Simulation summary

With transition-state theory on rev-vdW-DF2//r²SCAN+rVV10, we obtain for the reaction O-H* + SiF4 → O-SiF3* + HF (first ligand exchange) on hydroxylated α-cristobalite SiO<sub>2</sub>(101) (single silanols, 4.9 OH/nm²) (1.63 nm² cell) (remark: r2SCAN+rVV10 missed its lab check on barriers) a log10 of the first-order rate constant in s⁻¹ for barrier crossing from the adsorbed state at 300 °C of 4.8 and a log10 of the first-order rate constant in s⁻¹ for barrier crossing from the adsorbed state at 400 °C of 5.6.

With transition-state theory on HSE06-D3(BJ)//r²SCAN+rVV10, we obtain for the ligand transfer Cl* + Zn(C2H5)2 → C2H5* + ZnCl(C2H5), which hands C2H5 to a top Zn atom (originally bonded to 4 Cl) on δ-ZnCl<sub>2</sub>(100) surface (1.82 nm² cell) (remark: r2SCAN+rVV10 missed its lab check on barriers; a lower path may exist; the products lie above the transition state; the saddle may be that of another motion) a log10 of the first-order rate constant in s⁻¹ for reaction of the adsorbed reactant at 150 °C of 2.7, a log10 of the first-order rate constant in s⁻¹ for reaction of the adsorbed reactant at 250 °C of 4.5 and a log10 of the first-order rate constant in s⁻¹ for reaction of the adsorbed reactant at 350 °C of 5.7.

With transition-state theory on HSE06-D3(BJ)//r²SCAN+rVV10, we obtain for the reaction CH3* + H* → CH4(g) (recombinative desorption) at the two atoms of one dimer (Ga-CH3 and As-H) on otherwise clean GaAs(001) c(4x4)α (the dimer is the middle one of its block, 1.28 nm² cell) (remark: r2SCAN+rVV10 missed its lab check on barriers; the surface rearranged as it relaxed) a decadic logarithm of the kinetic constant for passing over the barrier, k in s⁻¹, at 400 °C of 1.6, a decadic logarithm of the kinetic constant for passing over the barrier, k in s⁻¹, at 550 °C of 3.7 and a decadic logarithm of the kinetic constant for passing over the barrier, k in s⁻¹, at 700 °C of 5.2.

Calculations on the etch step (*N)SiF3 + HF(g) + H2O(g) → *NH + H2O(g) + SiF4(g) (HF breaking the last Si-N back bond, with H2O as the proton's relay; once the site has reacted with 2 HF) on β-Si3N4(0001) with 6.0 F and 6.0 NH per nm² (1.50 nm² cell) with transition-state theory on r²SCAN+rVV10 (remark: this method missed its lab check on barriers) yield a base-10 logarithm of the first-order rate constant in s⁻¹ for reaction of the adsorbed reactant at 25 °C of -8.7, a base-10 logarithm of the first-order rate constant in s⁻¹ for reaction of the adsorbed reactant at 250 °C of -0.5 and a base-10 logarithm of the first-order rate constant in s⁻¹ for reaction of the adsorbed reactant at 600 °C of 3.7.

With transition-state theory on rev-vdW-DF2//r²SCAN+rVV10, we obtain for the reaction O-H* + [Cu(iPr-amd)]2 → O-Cu2(iPr-amd)* + HiPr-amd (first ligand exchange; iPr-amd = N,N'-diisopropylacetamidinato) on (0001)-oriented α-Al<sub>2</sub>O<sub>3</sub> with a hydroxylated surface, 15.3 bridge-bonded OH per nm² (1.37 nm² cell) (remark: r2SCAN+rVV10 missed its lab check on barriers) a log₁₀ of the first-order rate constant for reaction from the adsorbed state, in s⁻¹, at 100 °C of -7.8, a log₁₀ of the first-order rate constant for reaction from the adsorbed state, in s⁻¹, at 200 °C of -3.5, a log₁₀ of the first-order rate constant for reaction from the adsorbed state, in s⁻¹, at 300 °C of -0.7 and a log₁₀ of the first-order rate constant for reaction from the adsorbed state, in s⁻¹, at 400 °C of 1.2.

Calculations on the reaction Cl* + SiH3* → SiH3Cl (ligand's removal by a reducing agent's fragment; following SiH3Cl → SiH3* + Cl*; the grafted Si is bonded to three Cu of the surface) on bare Cu(111) (0.88 nm² cell) with transition-state theory on r²SCAN+rVV10 (remark: not checked against measurements; a lower path may exist; the products lie above the transition state) yield a decadic logarithm of the kinetic constant for passing over the barrier, k in s⁻¹, at 100 °C of -0.8, a decadic logarithm of the kinetic constant for passing over the barrier, k in s⁻¹, at 200 °C of 1.9, a decadic logarithm of the kinetic constant for passing over the barrier, k in s⁻¹, at 300 °C of 3.6 and a decadic logarithm of the kinetic constant for passing over the barrier, k in s⁻¹, at 400 °C of 4.9.

With transition-state theory on rev-vdW-DF2//r²SCAN+rVV10, we obtain for the reaction H* + H* → H2(g) (recombinative desorption) at two bonded surface atoms (Ga-H and N-H) on otherwise bare GaN(10-10) surface under +1.5% biaxial strain (1.35 nm² cell) (remark: r2SCAN+rVV10 missed its lab check on barriers) a decadic logarithm of the kinetic constant for passing over the barrier, k in s⁻¹, at 700 °C of 1.9, a decadic logarithm of the kinetic constant for passing over the barrier, k in s⁻¹, at 900 °C of 3.9 and a decadic logarithm of the kinetic constant for passing over the barrier, k in s⁻¹, at 1100 °C of 5.3.

Calculations on the reaction F* + H* → HF(g) (recombinative desorption) at two neighbouring top atoms (Ge-F and Ge-H) on otherwise H-saturated Ge(111) (1.25 nm² cell) with transition-state theory on HSE06-D3(BJ)//r²SCAN+rVV10 (remark: r2SCAN+rVV10 missed its lab check on barriers) yield a decadic logarithm of the kinetic constant for passing over the barrier, k in s⁻¹, at 300 °C of -3.5, a decadic logarithm of the kinetic constant for passing over the barrier, k in s⁻¹, at 400 °C of -1.1 and a decadic logarithm of the kinetic constant for passing over the barrier, k in s⁻¹, at 500 °C of 0.8.

With transition-state theory on HSE06-D3(BJ)//r²SCAN+rVV10 with a ωB97M-V cluster correction, we obtain for the reaction Si-H* + SiH2Me2 → Si-SiHMe2* + H2 (ligand exchange on a hydrogen-ended surface) on H-saturated Si(100)-2×1 (two H per dimer, one on each Si) (1.18 nm² cell) (remark: not checked against measurements) a log10 of the first-order rate constant in s⁻¹ for barrier crossing from the adsorbed state at 300 °C of -8.8 and a log10 of the first-order rate constant in s⁻¹ for barrier crossing from the adsorbed state at 400 °C of -5.6.

Calculations on the reaction CH3* + H* → CH4(g) (recombinative desorption) at two bonded surface atoms (In-CH3 and P-H) on otherwise clean InP(111)A (2×2) (1.80 nm² cell) with transition-state theory on rev-vdW-DF2//r²SCAN+rVV10 (remark: r2SCAN+rVV10 missed its lab check on barriers; a higher saddle may lie on the way) yield a decadic logarithm of the kinetic constant for passing over the barrier, k in s⁻¹, at 400 °C of 1.6, a decadic logarithm of the kinetic constant for passing over the barrier, k in s⁻¹, at 550 °C of 3.7 and a decadic logarithm of the kinetic constant for passing over the barrier, k in s⁻¹, at 700 °C of 5.2.

With transition-state theory on HSE06-D3(BJ)//r²SCAN+rVV10, we obtain for the etch step (*GeH)(*Si)2Si(OH) + H2O(g) + H2O(g) → (*Si)2Si(OH)2 + *GeH2 + H2O(g) (H2O breaking the Si-Ge dimer bond, with a second H2O as the proton's relay) on Si0.5Ge0.5(100)-(2×1), with one H on each dimer atom (at the Si that starts bonded to O at 1.66, Si at 2.35, Si at 2.36 and Ge at 2.47 Å, whose 2.47 Å bond breaks, 1.22 nm² cell) (remark: r2SCAN+rVV10 missed its lab check on barriers; one random arrangement of the alloy; the saddle may be that of another motion) a base-10 logarithm of the first-order rate constant in s⁻¹ for reaction of the adsorbed reactant at 25 °C of -4.8, a base-10 logarithm of the first-order rate constant in s⁻¹ for reaction of the adsorbed reactant at 250 °C of 2.0 and a base-10 logarithm of the first-order rate constant in s⁻¹ for reaction of the adsorbed reactant at 600 °C of 5.6.

With transition-state theory on HSE06-D3(BJ)//r²SCAN+rVV10, we obtain for the reaction O-H* + ZnEt2 → O-ZnEt* + C2H6 (first ligand exchange) on hydroxylated monoclinic HfO2(-111), with 2.3 terminal OH, 2.3 bridging OH and 2.3 H2O per nm² (1.31 nm² cell) (remark: r2SCAN+rVV10 missed its lab check on barriers; other bonds change too) a log₁₀ of the first-order rate constant for reaction from the adsorbed state, in s⁻¹, at 100 °C of 6.6, a log₁₀ of the first-order rate constant for reaction from the adsorbed state, in s⁻¹, at 200 °C of 8.1, a log₁₀ of the first-order rate constant for reaction from the adsorbed state, in s⁻¹, at 300 °C of 9.1 and a log₁₀ of the first-order rate constant for reaction from the adsorbed state, in s⁻¹, at 400 °C of 9.8.